DFT results

Task: estimate the r2SCAN result for YNiPb [Pnma].
Answer: imaginary part of the interband dielectric function at 0.5 eV 32, imaginary part of the interband dielectric function at 0.75 eV 19, imaginary part of the interband dielectric function at 1 eV 20, imaginary part of the interband dielectric function at 1.25 eV 18, imaginary part of the interband dielectric function at 1.5 eV 19 and imaginary part of the interband dielectric function at 2 eV 14